NaBiZr2O6 [Fm-3m, #225] | PBE0@PBE | computed minimum direct band gap: 2.940 eV
HfZr2GeO8 [I-4], +0.5% biaxial strain in the (001) plane | MACE-MPA-0 (machine-learned potential) | atomic volume: 11.3 Å³/atom